Q: What does DD-r2SCAN give for a Ni substitutional on Hf in monoclinic HfO₂ (space group No. 14) (net magnetization 1 μB (q = -1), 2 μB (q = -2)) (remark: the spin is unsure; the host also self-traps holes; such values missed their lab check)?
A: The PL FWHM (0 K, hole capture, initial charge -2) is 0.48 eV.